When the reaction Si-CH3 + HF → Si-F + CH4 of one molecule with one Si-CH3 bond in organosilicate glass (SiCOH) with two methyl groups to three Si (modelled as Si27C18O45H54) (at one 1.83 Å bond picked as typical, with the attacked Si bonded to 3 O and 1 C, and the leaving C to 3 H and 1 Si at angles of 108°, 111° and 113° to the bond) is calculated with r²SCAN+rVV10 (remark: the glass is a bond-switching model), the zero-point vibrational energy correction for the pre-reactive complex with respect to the separated molecule and glass is 0.07 eV, the ΔE$_{ZPE}$ at the TS (vs. free gas + empty glass) is -0.03 eV and the ΔE$_{ZPE}$ for the reaction of the free gas with the empty glass, with the by-product removed to the gas phase is 0.04 eV.
When the reaction Si-F + HF → Si-F + HF of one molecule with one Si-F bond in FSG (SiOF) with 7 at.% F (modeled as Si$_{36}$F$_8$O$_{68}$) (r(Si–F) = 1.59 Å, one bond selected for low E$_{product}$, attacked Si CN = 1 (F) + 3 (O), leaving F CN = 1 (Si)) is calculated with r²SCAN+rVV10 (remark: the glass is a bond-switching model), the zero-point vibrational energy correction for the pre-reactive complex with respect to the separated molecule and glass is 0.07 eV and the ΔE$_{ZPE}$ at the TS (vs. free gas + empty glass) is 0.00 eV.
When the reaction Si-C + HF → Si-F + H-C of one molecule with one Si-C bond in amorphous organosilicate dielectric (SiCOH) with a CH$_2$ bridge fraction of 0.25 (model composition Si$_{32}$C$_{16}$O$_{48}$H$_{32}$) (scissile bond of 1.85 Å chosen to give a low-energy transition structure, attacked Si center bearing 2 O and 2 C, departing C bearing 2 H and 2 Si, angled 107°, 108° and 120° from that bond) is calculated with r²SCAN+rVV10 (remark: the glass is a bond-switching model), the zero-point vibrational energy correction for the pre-reactive complex with respect to the separated molecule and glass is 0.08 eV, the ΔE$_{ZPE}$ at the TS (vs. free gas + empty glass) is -0.01 eV and the change in zero-point energy on reaction (from the free molecule and the empty glass) is 0.11 eV.
When the reaction Si-H + H2O → Si-OH + H2 of one molecule with one Si-H bond in a-SiCN:H (39 at.% H, Si$_{36}$N$_{22}$C$_{28}$H$_{54}$) (attack at Si bearing 1 H, 2 N and 1 C, leaving H attached to 1 Si, at one 1.49 Å bond selected for a low-energy TS) is calculated with r²SCAN+rVV10 (remark: the glass is a bond-switching model), the zero-point vibrational energy correction for the pre-reactive complex with respect to the separated molecule and glass is 0.04 eV and the ΔE$_{ZPE}$ for the reaction of the free gas with the empty glass, with the by-product removed to the gas phase is -0.15 eV.
When the reaction Al-O + NH3 → Al-NH2 + H-O of one molecule with one Al-O bond in amorphous phase of HfAl$_2$O$_5$ (at one 1.83 Å bond picked for a low transition state and for a low product, with the attacked Al bonded to 4 O, and the leaving O to 2 Al and 1 Hf at angles of 109° and 132° to the bond) is calculated with r²SCAN+rVV10 (remark: a learned potential made the glass; other bonds change too), the zero-point vibrational energy correction for the pre-reactive complex with respect to the separated molecule and glass is 0.19 eV, the ΔE$_{ZPE}$ at the TS (vs. free gas + empty glass) is 0.04 eV and the change in zero-point energy on reaction (from the free molecule and the empty glass) is 0.14 eV.
We ran r²SCAN+rVV10 on the reaction Si-O + HCl → Si-Cl + H-O of one molecule with one Si-O bond in silicon oxycarbide (amorphous, 9 at% C, 0 at% H, model formula Si$_{42}$C$_{10}$O$_{64}$) (site selected as typical, Si–O distance 1.63 Å, first shell of 4 O for the attacked Si and 2 Si for the leaving O, Si–O–Si = 134°) (remark: the glass is a bond-switching model) and found that its zero-point vibrational energy correction for the pre-reactive complex with respect to the separated molecule and glass is 0.09 eV.
We ran r²SCAN+rVV10 on the reaction Si-C + H2O → Si-OH + H-C of one molecule with one Si-C bond in amorphous SiOCN with 11% H (modelled as Si40O40N18C10H14) (at one 1.98 Å bond picked for a low transition state, with the attacked Si bonded to 3 O and 1 C, and the leaving C to 2 H and 2 Si at angles of 101°, 102° and 140° to the bond) (remark: the glass is a bond-switching model) and found that its zero-point vibrational energy correction for the pre-reactive complex with respect to the separated molecule and glass is 0.13 eV, its ΔE$_{ZPE}$ at the TS (vs. free gas + empty glass) is 0.00 eV and its change in zero-point energy on reaction (from the free molecule and the empty glass) is 0.10 eV.
When the reaction Si-N + H2O → Si-OH + H-N of one molecule with one Si-N bond in Si$_{44}$N$_{62}$H$_{26}$ model of a-SiN:H with 20% hydrogen content (one scissile bond of 1.74 Å picked for a low-energy TS, attacked Si centre bearing 4 N, departing N bearing 1 H and 2 Si at 115° and 124° to the scissile bond) is calculated with r²SCAN+rVV10 (remark: the glass is a bond-switching model), the zero-point vibrational energy correction for the pre-reactive complex with respect to the separated molecule and glass is 0.10 eV.
We ran r²SCAN+rVV10 on the reaction Si-O + HF → Si-F + H-O of one molecule with one Si-O bond in organosilicate glass (SiCOH) with one methyl group to three Si (modelled as Si30C10O55H30) (at one 1.61 Å bond picked as typical, with the attacked Si bonded to 4 O, and the leaving O to 2 Si at an angle of 132° to the bond) (remark: the glass is a bond-switching model) and found that its zero-point vibrational energy correction for the pre-reactive complex with respect to the separated molecule and glass is 0.08 eV and its change in zero-point energy on reaction (from the free molecule and the empty glass) is 0.11 eV.
We ran r²SCAN+rVV10 on the reaction B-O + H2 → B-H + H-O of one molecule with one B-O bond in B- and P-doped silica glass with B:P:Si = 3:2:14 (simulated as Si$_{28}$B$_6$P$_4$O$_{75}$) (for one 1.35 Å B–O bond chosen for a low-energy transition state, attacked B bonded to 3 O, leaving O bonded to 1 B and 1 Si with a bond angle of 134°) (remark: the glass is a bond-switching model) and found that its zero-point vibrational energy correction for the pre-reactive complex with respect to the separated molecule and glass is 0.15 eV.
When the reaction Si-Si + H2O → Si-OH + H-Si of one molecule with one Si-Si bond in amorphous SiC:H dielectric whose H atomic fraction is 42% (represented by Si$_{40}$C$_{44}$H$_{60}$) (selected typical bond: 2.41 Å, target Si coordination: 3 C and 1 Si, leaving Si coordination: 3 C and 1 Si, angles to the bond at the leaving atom: 100°, 104°, 118°) is calculated with r²SCAN+rVV10 (remark: the glass is a bond-switching model), the zero-point vibrational energy correction for the pre-reactive complex with respect to the separated molecule and glass is 0.06 eV and the change in zero-point energy on reaction (from the free molecule and the empty glass) is 0.07 eV.
We ran r²SCAN+rVV10 on the reaction Ge-O + H2 → Ge-H + H-O of one molecule with one Ge-O bond in amorphous phase of GeO$_2$ (breaking one 1.77 Å bond, chosen for its low saddle-point energy, between an attacked Ge with 4 O ligands and a leaving O linking 2 Ge at an angle of 116°) (remark: a learned potential made the glass) and found that its zero-point vibrational energy correction for the pre-reactive complex with respect to the separated molecule and glass is 0.04 eV.
We ran r²SCAN+rVV10 on the reaction Si-OH + NH3 → Si-NH2 + H2O of one molecule with one Si-OH bond in a-SiO$_2$ with OH:Si = 1:6 (Si$_{36}$O$_{75}$H$_6$ cell) (scission of one typical 1.61 Å bond, first shell of attacked Si: 4 O, of departing O: 1 H + 1 Si, O-centered angle involving this bond 119°) (remark: the glass is a bond-switching model) and found that its zero-point vibrational energy correction for the pre-reactive complex with respect to the separated molecule and glass is 0.15 eV, its ΔE$_{ZPE}$ at the TS (vs. free gas + empty glass) is 0.04 eV and its ΔE$_{ZPE}$ for the reaction of the free gas with the empty glass, with the by-product removed to the gas phase is -0.03 eV.
We ran r²SCAN+rVV10 on the reaction Si-O + H2O → Si-OH + H-O of one molecule with one Si-O bond in organosilicate glass (SiCOH) with CH3/Si = 1 (Si$_{22}$C$_{22}$O$_{33}$H$_{66}$ model) (for one representative 1.63 Å Si–O bond, attacked Si coordinated by 3 O and 1 C, leaving O by 2 Si, Si–O–Si angle 148°) (remark: the glass is a bond-switching model) and found that its zero-point vibrational energy correction for the pre-reactive complex with respect to the separated molecule and glass is 0.09 eV and its change in zero-point energy on reaction (from the free molecule and the empty glass) is 0.09 eV.
We ran r²SCAN+rVV10 on the reaction Si-O + HF → Si-F + H-O of one molecule with one Si-O bond in amorphous SiO2 of low density (at one 1.63 Å bond picked for a low product, with the attacked Si bonded to 4 O, and the leaving O to 2 Si at an angle of 160° to the bond) (remark: the glass is a bond-switching model) and found that its zero-point vibrational energy correction for the pre-reactive complex with respect to the separated molecule and glass is 0.07 eV, its ΔE$_{ZPE}$ at the TS (vs. free gas + empty glass) is -0.01 eV and its change in zero-point energy on reaction (from the free molecule and the empty glass) is 0.12 eV.
When the reaction Hf-N + H2O → Hf-OH + H-N of one molecule with one Hf-N bond in amorphous phase of Hf$_2$Si$_2$O$_5$N$_2$ (at one 2.08 Å bond picked for a low transition state and for a low product, with the attacked Hf bonded to 3 N and 2 O, and the leaving N to 1 Si and 2 Hf at angles of 97° and 117° to the bond) is calculated with r²SCAN+rVV10 (remark: a learned potential made the glass; other bonds change too), the zero-point vibrational energy correction for the pre-reactive complex with respect to the separated molecule and glass is 0.11 eV.
When the reaction Al-O + HF → Al-F + H-O of one molecule with one Al-O bond in amorphous Al2SiO5 (at one 1.75 Å bond picked as typical, with the attacked Al bonded to 4 O, and the leaving O to 3 Al at angles of 93° and 146° to the bond) is calculated with r²SCAN+rVV10 (remark: a learned potential made the glass), the zero-point vibrational energy correction for the pre-reactive complex with respect to the separated molecule and glass is 0.06 eV.
We ran r²SCAN+rVV10 on the reaction P-O + H2 → P-H + H-O of one molecule with one P-O bond in P-doped silica glass (PSG, atomic P/Si = 1/8, Si$_{32}$P$_4$O$_{74}$ supercell) (site selected as typical, P–O distance 1.59 Å, first shell of 4 O for the attacked P and 2 P for the leaving O, P–O–P = 133°) (remark: the glass is a bond-switching model) and found that its zero-point vibrational energy correction for the pre-reactive complex with respect to the separated molecule and glass is 0.08 eV and its change in zero-point energy on reaction (from the free molecule and the empty glass) is 0.29 eV.
We ran r²SCAN+rVV10 on the reaction Y-O + H2O → Y-OH + H-O of one molecule with one Y-O bond in amorphous phase of Y$_2$Si$_2$O$_7$ (one scissile bond of 2.32 Å picked for a low-energy TS, attacked Y centre bearing 8 O, departing O bearing 1 Si and 2 Y at 100° and 163° to the scissile bond) (remark: a learned potential made the glass; other bonds change too) and found that its zero-point vibrational energy correction for the pre-reactive complex with respect to the separated molecule and glass is 0.13 eV.
We ran r²SCAN+rVV10 on the reaction Si-O + H2O → Si-OH + H-O of one molecule with one Si-O bond in BSG oxide with a 4:15 B-to-Si atomic ratio (simulation cell Si$_{30}$B$_8$O$_{72}$) (site selected as typical, Si–O distance 1.63 Å, first shell of 4 O for the attacked Si and 2 Si for the leaving O, Si–O–Si = 124°) (remark: the glass is a bond-switching model) and found that its zero-point vibrational energy correction for the pre-reactive complex with respect to the separated molecule and glass is 0.08 eV and its change in zero-point energy on reaction (from the free molecule and the empty glass) is 0.08 eV.
We ran r²SCAN+rVV10 on the reaction Si-H + H2 → Si-H + H2 of one molecule with one Si-H bond in a-Si:H (10% H, H$_{12}$Si$_{108}$ cell) (at one 1.5 Å bond picked for a low transition state, with the attacked Si bonded to 1 H and 3 Si, and the leaving H to 1 Si) (remark: a learned potential made the glass; some cells of the glass have a lower form) and found that its zero-point vibrational energy correction for the pre-reactive complex with respect to the separated molecule and glass is 0.11 eV.
When the reaction Al-O + NH3 → Al-NH2 + H-O of one molecule with one Al-O bond in amorphous phase of Zr$_2$Al$_2$O$_7$ (for one 1.83 Å Al–O bond chosen for a low-energy transition state, attacked Al bonded to 5 O, leaving O bonded to 2 Al and 1 Zr at 111° and 127° to that bond) is calculated with r²SCAN+rVV10 (remark: a learned potential made the glass), the zero-point vibrational energy correction for the pre-reactive complex with respect to the separated molecule and glass is 0.17 eV.
We ran r²SCAN+rVV10 on the reaction Ga-O + H2 → Ga-H + H-O of one molecule with one Ga-O bond in amorphous phase of InGaZnO$_4$ (at a representative 2.01 Å Ga–O bond, attacked Ga coordinated by 5 O, leaving O by 2 Ga and 2 Zn at 89°, 106° and 126° to the bond) (remark: a learned potential made the glass; other bonds change too) and found that its zero-point vibrational energy correction for the pre-reactive complex with respect to the separated molecule and glass is 0.20 eV.
We ran r²SCAN+rVV10 on the reaction Si-Si + H2O → Si-OH + H-Si of one molecule with one Si-Si bond in Si-rich a-SiN:H with 13 at.% H (Si$_{52}$N$_{56}$H$_{16}$ model) (at one 2.26 Å bond selected for low transition-state energy, attacked Si coordinated by 3 N and 1 Si, leaving Si by 3 N and 1 Si, its other bonds at 96°, 109° and 122° to the breaking bond) (remark: the glass is a bond-switching model) and found that its zero-point vibrational energy correction for the pre-reactive complex with respect to the separated molecule and glass is 0.10 eV and its change in zero-point energy on reaction (from the free molecule and the empty glass) is 0.07 eV.
We ran r²SCAN+rVV10 on the reaction C=C + HF → C(F)-CH of one molecule with one C=C bond in hydrogenated amorphous carbon (a-C:H) with 36% H (modelled as C96H54) (at one 1.35 Å bond picked as typical, with the attacked C bonded to 3 C, and the double bond's other C to 1 H and 2 C at angles of 120° and 124° to the bond) (remark: the glass is a bond-switching model) and found that its zero-point vibrational energy correction for the pre-reactive complex with respect to the separated molecule and glass is 0.05 eV, its ΔE$_{ZPE}$ at the TS (vs. free gas + empty glass) is 0.00 eV and its change in zero-point energy on reaction (from the free molecule and the empty glass) is 0.15 eV.
When the reaction Si-N + H2 → Si-H + H-N of one molecule with one Si-N bond in amorphous Si3N4 (at one 1.66 Å bond picked for a low transition state and for a low product, with the attacked Si bonded to 4 N, and the leaving N to 2 Si at an angle of 113° to the bond) is calculated with r²SCAN+rVV10 (remark: a learned potential made the glass), the zero-point vibrational energy correction for the pre-reactive complex with respect to the separated molecule and glass is 0.24 eV.
When the reaction Ti-O + H2 → Ti-H + H-O of one molecule with one Ti-O bond in amorphous TiO2 (at one 1.92 Å bond picked as typical, with the attacked Ti bonded to 6 O, and the leaving O to 3 Ti at angles of 102° and 160° to the bond) is calculated with r²SCAN+rVV10 (remark: a learned potential made the glass), the zero-point vibrational energy correction for the pre-reactive complex with respect to the separated molecule and glass is 0.16 eV.
We ran r²SCAN+rVV10 on the reaction Si-N + H2O → Si-OH + H-N of one molecule with one Si-N bond in amorphous phase of Si$_2$N$_2$O (one scissile bond of 1.88 Å selected for a low-lying transition state, with 4 N around the target Si and 3 Si around the leaving N, whose other bonds are at 89° and 156° to it) (remark: a learned potential made the glass) and found that its zero-point vibrational energy correction for the pre-reactive complex with respect to the separated molecule and glass is 0.08 eV and its change in zero-point energy on reaction (from the free molecule and the empty glass) is 0.17 eV.
When the reaction Si-O + H2O → Si-OH + H-O of one molecule with one Si-O bond in amorphous CaMgSi2O6 (at one 1.61 Å bond picked for a low transition state, with the attacked Si bonded to 4 O, and the leaving O to 1 Si and 3 Ca at angles of 94°, 105° and 136° to the bond) is calculated with r²SCAN+rVV10 (remark: a learned potential made the glass; other bonds change too), the zero-point vibrational energy correction for the pre-reactive complex with respect to the separated molecule and glass is 0.10 eV.
We ran r²SCAN+rVV10 on the reaction Si-O + NH3 → Si-NH2 + H-O of one molecule with one Si-O bond in a-SiOₓ (x = 1.75, Si$_{40}$O$_{70}$ model) (breaking one 1.63 Å bond, chosen for its low saddle-point energy, between an attacked Si with 4 O ligands and a leaving O linking 2 Si at an angle of 137°) (remark: the glass is a bond-switching model) and found that its zero-point vibrational energy correction for the pre-reactive complex with respect to the separated molecule and glass is 0.14 eV, its ΔE$_{ZPE}$ at the TS (vs. free gas + empty glass) is -0.02 eV and its change in zero-point energy on reaction (from the free molecule and the empty glass) is 0.08 eV.
We ran r²SCAN+rVV10 on the reaction Al-O + H2O → Al-OH + H-O of one molecule with one Al-O bond in amorphous phase of MgAl$_2$O$_4$ (at a representative 1.91 Å Al–O bond, attacked Al coordinated by 6 O, leaving O by 3 Al and 1 Mg at 91°, 95° and 166° to the bond) (remark: a learned potential made the glass; other bonds change too) and found that its zero-point vibrational energy correction for the pre-reactive complex with respect to the separated molecule and glass is 0.15 eV, its ΔE$_{ZPE}$ at the TS (vs. free gas + empty glass) is 0.10 eV and its change in zero-point energy on reaction (from the free molecule and the empty glass) is 0.14 eV.
When the reaction B-N + NH3 → B-NH2 + H-N of one molecule with one B-N bond in amorphous SiBCN with 8% H (modelled as Si28B24N54C8H10) (at one 1.51 Å bond picked for a low product, with the attacked B bonded to 3 N, and the leaving N to 1 B and 2 Si at angles of 96° and 105° to the bond) is calculated with r²SCAN+rVV10 (remark: the glass is a bond-switching model; this glass's gap and easiest reactions may be those of defects), the zero-point vibrational energy correction for the pre-reactive complex with respect to the separated molecule and glass is 0.06 eV and the change in zero-point energy on reaction (from the free molecule and the empty glass) is 0.13 eV.